Calculated properties

| compound | functional | surface grafting energy [eV per site] |
|---|---|---|
| mixed 1:1:1 Cl:H:I monolayer on Si(111) (full coverage, ε = −2.5%) | PBEsol | -0.450 |
| N/Cl co-terminated diamond (111) (66.7% N, 33.3% Cl, ε = −2%) | PBEsol | 0.792 |